* wurtzite AlN with La on 25% of the cation sites, stress-free, one quasi-random Al36La12N48 cell, single domain: hybrid DFT (HSE06) (remark: not checked against measurements) e33 piezoelectric coefficient 1.12 C m⁻², e31 piezoelectric coefficient -0.70 C m⁻², e15 piezoelectric coefficient -0.59 C m⁻², substrate-clamped piezoelectric coefficient (e31,f) -1.11 C m⁻²
* wurtzite Al0.75Sc0.25N doped with O (12.5% of anion sites), charge-compensated by cation vacancies (4.17% of cation sites), single-domain, fully relaxed Al34Sc12N42O6 supercell, one special quasi-random structure: DFT (LDA) (remark: not checked against measurements) e33 piezoelectric coefficient 2.22 C m⁻², e31 piezoelectric coefficient -0.64 C m⁻², e15 piezoelectric coefficient -0.26 C m⁻², substrate-clamped piezoelectric coefficient (e31,f) -1.87 C m⁻²
* sodium- and scandium-codoped wurtzite ZnO, with 4.17% and 4.17% of cation sites occupied, respectively, single-domain, fully relaxed Zn44Na2Sc2O48 supercell, one special quasi-random structure: hybrid DFT (HSE06) (remark: not checked against measurements) e33 piezoelectric coefficient 1.25 C m⁻², e31 piezoelectric coefficient -0.55 C m⁻², e15 piezoelectric coefficient -0.41 C m⁻², substrate-clamped piezoelectric coefficient (e31,f) -1.20 C m⁻²
* Lu-doped wurtzite Al0.75Sc0.25N with Lu on 12.5% of cation sites, single-domain, fully relaxed Al30Sc12Lu6N48 supercell, one special quasi-random structure: DFT (r2SCAN) (remark: not checked against measurements) e33 piezoelectric coefficient 2.54 C m⁻², e31 piezoelectric coefficient -0.75 C m⁻², e15 piezoelectric coefficient -0.22 C m⁻², substrate-clamped piezoelectric coefficient (e31,f) -2.38 C m⁻²
* polar orthorhombic (Pca21) Hf0.5Zr0.5O2 with Mg on 9.38% of the cation sites and compensating vacancies on 4.69% of the O sites, stress-free, one quasi-random Zr15Hf14Mg3O61 cell, single domain, axis 1 the long one and 3 along the polarization as counted from fluorite: DFT (r2SCAN) (remark: not checked against measurements) e33 piezoelectric coefficient -0.73 C m⁻², e31 piezoelectric coefficient -0.15 C m⁻², e32 piezoelectric coefficient -0.91 C m⁻², e15 piezoelectric coefficient 0.15 C m⁻², e24 piezoelectric coefficient 0.89 C m⁻²
* HfO2 (polar orthorhombic, No. 29) doped with Gd and Ta on 6.25% and 6.25% of the cation sites respectively, fully relaxed, one Hf28Gd2Ta2O64 special quasirandom structure (SQS), single-domain, x_1 along the long axis and x_3 along P, with P referenced to fluorite: hybrid DFT (HSE06) (remark: not checked against measurements) e33 piezoelectric coefficient -1.36 C m⁻², e31 piezoelectric coefficient -2.01 C m⁻², e32 piezoelectric coefficient -1.45 C m⁻², e15 piezoelectric coefficient -0.31 C m⁻², e24 piezoelectric coefficient 0.58 C m⁻²
* Pca2₁ ZrO2 with 3.12% Si on the cation sites, fully relaxed, one Zr31SiO64 special quasirandom structure (SQS), single-domain, x_1 along the long axis and x_3 along P, with P referenced to fluorite: r²SCAN+rVV10 (remark: not checked against measurements) e33 piezoelectric coefficient -1.83 C m⁻², e31 piezoelectric coefficient -1.98 C m⁻², e32 piezoelectric coefficient -2.02 C m⁻², e15 piezoelectric coefficient -0.39 C m⁻², e24 piezoelectric coefficient 0.97 C m⁻²
* hexagonal wurtzite Al0.75Sc0.25N having Zn on 18.8% of its cation sites and compensating vacancies on 6.25% of its N sites, single-domain, fully relaxed Al27Sc12Zn9N45 supercell, one special quasi-random structure: DFT (PBEsol) (remark: not checked against measurements) e33 piezoelectric coefficient 2.27 C m⁻², e31 piezoelectric coefficient -0.52 C m⁻², e15 piezoelectric coefficient -0.21 C m⁻², substrate-clamped piezoelectric coefficient (e31,f) -1.97 C m⁻²
* calcium- and silicon-codoped wurtzite Al0.67Sc0.33N, with 8.33% and 8.33% of cation sites occupied, respectively, single-domain, fully relaxed Al24Sc16Si4Ca4N48 supercell, one special quasi-random structure: r²SCAN+rVV10 (remark: not checked against measurements) e33 piezoelectric coefficient 2.43 C m⁻², e31 piezoelectric coefficient -0.65 C m⁻², e15 piezoelectric coefficient -0.26 C m⁻², substrate-clamped piezoelectric coefficient (e31,f) -2.25 C m⁻²
* polar orthorhombic (Pca21) ZrO2 with Bi on 6.25% of the cation sites and compensating vacancies on 1.56% of the O sites, stress-free, one quasi-random Zr30Bi2O63 cell, single domain, axis 1 the long one and 3 along the polarization as counted from fluorite: DFT (PBEsol) (remark: not checked against measurements) e33 piezoelectric coefficient -1.44 C m⁻², e31 piezoelectric coefficient -1.66 C m⁻², e32 piezoelectric coefficient -1.80 C m⁻², e15 piezoelectric coefficient -0.30 C m⁻², e24 piezoelectric coefficient 0.73 C m⁻²
* polar orthorhombic (Pca21) HfO2 with Si on 3.12% of the cation sites and uncompensated vacancies on 3.12% of the O sites, stress-free, one quasi-random Hf31SiO62 cell, single domain, axis 1 the long one and 3 along the polarization as counted from fluorite: r²SCAN+rVV10 (remark: not checked against measurements) e33 piezoelectric coefficient -1.59 C m⁻², e31 piezoelectric coefficient -1.40 C m⁻², e32 piezoelectric coefficient -1.24 C m⁻², e15 piezoelectric coefficient -0.20 C m⁻², e24 piezoelectric coefficient 0.76 C m⁻²
* polar orthorhombic (Pca21) HfO2 with Cr on 12.5% of the cation sites and compensating vacancies on 3.12% of the O sites, stress-free, one quasi-random Hf28Cr4O62 cell, single domain, axis 1 the long one and 3 along the polarization as counted from fluorite: DFT (r2SCAN) (remark: not checked against measurements) e33 piezoelectric coefficient -1.05 C m⁻², e31 piezoelectric coefficient -1.34 C m⁻², e32 piezoelectric coefficient -1.15 C m⁻², e15 piezoelectric coefficient -0.22 C m⁻², e24 piezoelectric coefficient 0.48 C m⁻²
* Pca2₁ HfO2 with 6.25% Ce on the cation sites, Hf30Ce2O64 SQS (one configuration), (001) film, in-plane strain +3% biaxial, single domain, long axis labelled 1, polarization axis labelled 3 with its sense taken from the fluorite parent: DFT (LDA) (remark: not checked against measurements) e33 piezoelectric coefficient -2.44 C m⁻², e31 piezoelectric coefficient -3.04 C m⁻², e32 piezoelectric coefficient -1.92 C m⁻², e15 piezoelectric coefficient -0.59 C m⁻², e24 piezoelectric coefficient 0.43 C m⁻²
* Al,Si-codoped polar orthorhombic (Pca2_1) Hf0.5Zr0.5O2 with Al on 6.25% and Si on 3.12% of the cation sites and compensating vacancies on 1.56% of the O sites, fully relaxed, one Zr15Hf14Al2SiO63 special quasirandom structure (SQS), single-domain, x_1 along the long axis and x_3 along P, with P referenced to fluorite: r²SCAN+rVV10 (remark: not checked against measurements; the polar phase is strongly distorted) e33 piezoelectric coefficient -1.64 C m⁻², e31 piezoelectric coefficient -1.88 C m⁻², e32 piezoelectric coefficient -1.60 C m⁻², e15 piezoelectric coefficient -0.40 C m⁻², e24 piezoelectric coefficient 0.83 C m⁻²
* layer-doped Pca21 HfO2 (Sr cation fraction 6.25%, adjacent cation planes parallel to the ab plane filled in succession, charge compensated by vacancies on 3.12% of the O sublattice), zero stress, Hf30Sr2O62 supercell, single domain, axis 1 ∥ long axis, axis 3 ∥ P (fluorite reference): hybrid DFT (HSE06) (remark: not checked against measurements) e33 piezoelectric coefficient -1.00 C m⁻², e31 piezoelectric coefficient -1.36 C m⁻², e32 piezoelectric coefficient -1.77 C m⁻², e15 piezoelectric coefficient -0.25 C m⁻², e24 piezoelectric coefficient 0.44 C m⁻²
* polar orthorhombic (Pca21) ZrO2 with Er on 6.25% of the cation sites and compensating vacancies on 1.56% of the O sites, Zr30Er2O63 SQS (one configuration), (111) film, in-plane strain 0% biaxial, single domain, long axis labelled 1, polarization axis labelled 3 with its sense taken from the fluorite parent: DFT (PBEsol) (remark: not checked against measurements) e33 piezoelectric coefficient -1.30 C m⁻², e31 piezoelectric coefficient -1.11 C m⁻², e32 piezoelectric coefficient -1.61 C m⁻², e15 piezoelectric coefficient -0.17 C m⁻², e24 piezoelectric coefficient 0.77 C m⁻²
* polar orthorhombic (Pca21) ZrO2 with Al on 6.25% of the cation sites and compensating vacancies on 1.56% of the O sites, Zr30Al2O63 SQS (one configuration), (001) film, in-plane strain -1% biaxial, single domain, long axis labelled 1, polarization axis labelled 3 with its sense taken from the fluorite parent: DFT (LDA) (remark: not checked against measurements) e33 piezoelectric coefficient -1.05 C m⁻², e31 piezoelectric coefficient -0.28 C m⁻², e32 piezoelectric coefficient -1.53 C m⁻², e15 piezoelectric coefficient -0.01 C m⁻², e24 piezoelectric coefficient 1.10 C m⁻²
* silicon-doped wurtzite Al0.75Sc0.25N (6.25% of the cation sites) with 2.08% compensating cation vacancies, (0001) thin film under -3% biaxial strain, one quasirandom Al32Sc12Si3N48 supercell, monodomain state: DFT (LDA) (remark: not checked against measurements) e33 piezoelectric coefficient 1.58 C m⁻², e31 piezoelectric coefficient -0.76 C m⁻², e15 piezoelectric coefficient -0.57 C m⁻², substrate-clamped piezoelectric coefficient (e31,f) -1.44 C m⁻²
* wurtzite AlN with Mg on 12.5% of the cation sites and Hf on 12.5% of the cation sites, with the dopants confined to every second basal plane, stress-free, Al36Mg6Hf6N48 cell, single domain: DFT (r2SCAN) (remark: not checked against measurements) e33 piezoelectric coefficient 1.70 C m⁻², e31 piezoelectric coefficient -0.58 C m⁻², e15 piezoelectric coefficient -0.33 C m⁻², substrate-clamped piezoelectric coefficient (e31,f) -1.25 C m⁻²
* wurtzite GaN with La on 33.3% of the cation sites, (0001) film at -1% biaxial strain, one quasi-random Ga32La16N48 cell, single domain: DFT (r2SCAN) (remark: not checked against measurements) e33 piezoelectric coefficient 0.62 C m⁻², e31 piezoelectric coefficient -0.98 C m⁻², e15 piezoelectric coefficient -0.75 C m⁻², substrate-clamped piezoelectric coefficient (e31,f) -1.26 C m⁻²
* La,Al-codoped polar orthorhombic (Pca2_1) Hf0.5Zr0.5O2 with La on 3.12% and Al on 3.12% of the cation sites and compensating vacancies on 1.56% of the O sites, fully relaxed, one Hf15Zr15LaAlO63 special quasirandom structure (SQS), single-domain, x_1 along the long axis and x_3 along P, with P referenced to fluorite: hybrid DFT (HSE06) (remark: not checked against measurements) e33 piezoelectric coefficient -1.38 C m⁻², e31 piezoelectric coefficient -1.67 C m⁻², e32 piezoelectric coefficient -1.64 C m⁻², e15 piezoelectric coefficient -0.26 C m⁻², e24 piezoelectric coefficient 0.48 C m⁻²
* wurtzite ZnO with Li on 8.33% of the cation sites and In on 8.33% of the cation sites, stress-free, one quasi-random Zn40Li4In4O48 cell, single domain: hybrid DFT (HSE06) (remark: not checked against measurements) e33 piezoelectric coefficient 1.12 C m⁻², e31 piezoelectric coefficient -0.61 C m⁻², e15 piezoelectric coefficient -0.43 C m⁻², substrate-clamped piezoelectric coefficient (e31,f) -1.21 C m⁻²
* polar orthorhombic (Pca21) ZrO2 with Ba on 6.25% of the cation sites and compensating vacancies on 3.12% of the O sites, Zr30Ba2O62 SQS (one configuration), (001) film, in-plane strain +2% biaxial, single domain, long axis labelled 1, polarization axis labelled 3 with its sense taken from the fluorite parent: DFT (PBEsol) (remark: not checked against measurements) e33 piezoelectric coefficient -2.82 C m⁻², e31 piezoelectric coefficient -3.07 C m⁻², e32 piezoelectric coefficient -3.41 C m⁻², e15 piezoelectric coefficient -0.96 C m⁻², e24 piezoelectric coefficient 0.15 C m⁻²
* lithium- and silicon-codoped wurtzite AlN, with 8.33% and 16.7% of cation sites occupied, respectively, single-domain, fully relaxed Al36Si8Li4N48 supercell, one special quasi-random structure: DFT (r2SCAN) (remark: not checked against measurements) e33 piezoelectric coefficient 1.33 C m⁻², e31 piezoelectric coefficient -0.49 C m⁻², e15 piezoelectric coefficient -0.27 C m⁻², substrate-clamped piezoelectric coefficient (e31,f) -0.84 C m⁻²